Calculated properties

tantalum niobium hafnium carbide Ta₄NbHfC₄ (space group C2/m, monoclinic), at the lattice parameters of Ta₄NbVC₄ by PBE => DOS near EF (about ±0.2 eV) 0.297 states/eV per atom
NbWCo6 (space group P-6m2) by LDA => E_form -0.24 eV/atom
Y-Fe-Ga-Bi compound YFe₃GaBi (space group P6̄m2, hexagonal) by PBE (remark: not the ground state) => net magnetic moment μ 0.88 Bohr magnetons per atom
Ba-Al compound BaAl₄ (space group I4/mmm, tetragonal) by PBE => E_form -0.26 eV/atom; vs measured: formation enthalpy = -28 kcal/mol, or -0.243 eV/atom (298 K)
sodium bismuth fluoride NaBiF₆ (space group Fm3̄m, cubic), at the lattice parameters of NaSbF₆ by LDA (remark: doubtful) => hole effective mass (harmonic mean over directions) 3.505 m_e
magnesium zirconium titanium sulfide Mg₂ZrTiS₆ (space group R3, rhombohedral), uniaxial strain ε = -3% along [112̄0] by PET-OMAD-S (machine-learned potential) => strain energy 4.694 meV per atom, σ_uniaxial (tensile > 0) -2.523 GPa
Si₄Ge₃C (space group P4̄3m, cubic), (111) plane strained biaxially by +1% by GFN1-xTB (tight binding) => volume per atom 19.7 Å^3/atom
BAl₃N₄ (space group Pmm2, orthorhombic) by PBE (remark: without LO-TO splitting) => highest-frequency Γ mode without LO–TO splitting 881 cm-1
Co-Ni-Fe compound Co₃NiFe₈ (space group Pm3̄m, cubic) by PET-OMat-S (machine-learned potential) => E_form 0.48 eV/atom
hexagonal ZnSe, (0001) plane strained biaxially by +2%, remaining dimensions unchanged by Stillinger-Weber (force field) => strain energy 8.478 meV per atom, average of the two in-plane principal stresses (tension taken as positive) 2.982 GPa
CdSb-type ZnSb, uniaxial strain ε = -1% along [100] by MACE-MPA-0+D3(BJ) (machine-learned potential) => lowest zone-centre optic mode frequency (negative when imaginary) 32.86 cm-1
chromium fluoride CrF₃ (space group R3̄c, rhombohedral), ferromagnetic by PBEsol => lattice parameter a 4.903 Å, lattice parameter c 13.24 Å, mass density 3.940 g/cc, average nearest-neighbor distance 1.909 Å; vs measured: CrF3 (rhombohedral, R-3c): density = 3.78 g/cm³ (specific gravity); CrF3 (trigonal, R-3c): a = 4.98, c = 13.22 Å
palladium nickel indium antimonide Pd₃Ni₃In₂Sb₂ (space group Pmm2, orthorhombic) by PBEsol => lattice parameter a 4.192 Å, unit cell dimension b 5.375 Å, lattice parameter c 7.533 Å, mass density 9.477 g/cc, average nearest-neighbor distance 2.564 Å
rock salt ScAs (space group Fm3̄m, cubic), (001) plane strained biaxially by +2%, remaining dimensions unchanged by PBE => DOS near EF (about ±0.2 eV) 0.136 states/eV per atom, strain energy 10.47 meV per atom, average of the two in-plane principal stresses (tension taken as positive) 3.930 GPa
Fe-Co-Ga compound Fe₂CoGa (space group P4/mmm, tetragonal) by PBE => bulk modulus B0 178 GPa
Ge3C (space group P-4m2) by GFN1-xTB (tight binding) => shear modulus (VRH average) 46.58 GPa, Hill Young's modulus EH 120.2 GPa, stiffness matrix element C11 163.5 GPa, stiffness matrix element C12 57.05 GPa, stiffness matrix element C13 66.83 GPa, stiffness matrix element C33 152.1 GPa
gallium aluminum nitride Ga₂AlN₃ (space group P3m1, trigonal), (0001) plane strained biaxially by +3% by MACE-MPA-0+D3(BJ) (machine-learned potential) => volume per atom 11.6 Å^3/atom
Ga₃PNSb (space group P3m1, trigonal) by PET-OMAD-S (machine-learned potential) (remark: without LO-TO splitting) => highest-frequency Γ mode without LO–TO splitting 543 cm-1
CrTiSiN (space group R3m, rhombohedral), (0001) plane strained biaxially by -2% by PBEsol => strain perpendicular to the (0001) plane 1.728 %
Si2CGe (space group I-42d), -1% biaxial strain in the (001) plane by GLLB-SC => me* 0.25 m_e
hafnium vanadium oxide HfV₃O₈ (space group P4̄m2, tetragonal) by MACE-MPA-0 (machine-learned potential) => lowest zone-centre optic mode frequency (negative when imaginary) -128.1 cm-1
titanium niobium tantalum silicide TiNb₂TaSi₄ (space group Pmm2, orthorhombic), uniaxial strain ε = +1% along [100] by PBEsol => lattice parameter a 3.384 Å, unit cell dimension b 7.737 Å, lattice parameter c 4.678 Å, mass density 7.144 g/cc, average nearest-neighbor distance 2.594 Å, min. Si–1NN distance 2.568 Å
Zr₂SeTe₃ (space group P3m1, trigonal), uniaxial strain ε = +2.4% along [11̄00] by rVV10 => lattice parameter a 3.976 Å, lattice parameter c 27.27 Å, mass density 5.821 g/cc, average nearest-neighbor distance 2.884 Å, min. Zr–1NN distance 2.743 Å, largest Zr–ligand distance in the first coordination shell 3.017 Å
zirconium titanium silicide ZrTiSi₄ (space group F222, orthorhombic) by PET-OMat-S (machine-learned potential) => E_form -0.51 eV/atom
half-Heusler YPdSb (space group F-43m) by r2SCAN => isotropic Poisson ratio (VRH) 0.287, vL (polycrystal) 4.640 km s⁻¹, transverse wave speed cT in a polycrystalline solid 2.536 km s⁻¹, Debye temperature ΘD from the average sound velocity 293.1 K
In7P6As (space group Imm2) by PBE => largest P–ligand distance in the first coordination shell 2.587 Å
manganese oxide Mn₃O₄ (space group F4̄3m, cubic) by LDA (remark: doubtful: it includes the strain energy of another functional's geometry) => E_form -1.70 eV/atom; vs measured: Mn3O4 (I41/amd): formation enthalpy = -1387.8 kJ/mol (298 K)
tin oxide SnO₂ (space group P6₄22, hexagonal) by HSE06@PBE => computed Eg 3.69 eV; vs measured: SnO2 (rutile, P42/mnm): band gap = 3.7 eV (0 K)
AlB₃N₄ (space group Pmm2, orthorhombic) by vdW-DF2 (remark: doubtful) => hole effective mass (harmonic mean over directions) 1.185 m_e
Ti-Nb-Ru compound TiNb₄Ru₅ (space group P4/mmm, tetragonal), shear strain of +1.8% between the [001] and [100] directions by r2SCAN => average nearest-neighbor distance 2.697 Å, min. Ti–1NN distance 2.636 Å, largest Ti–ligand distance in the first coordination shell 2.654 Å
Mg-Au-Ag compound Mg₆AuAg (space group P4/mmm, tetragonal), P4/mmm configuration, 67% heteroatomic pairs by PBEsol => volume per atom 19.1 Å^3/atom
barium scandium zirconium sulfide BaSc₂ZrS₄ (space group C2/m, monoclinic), (001) plane strained biaxially by +1.5% by TPSS => DOS near EF (about ±0.2 eV) 0.429 states/eV per atom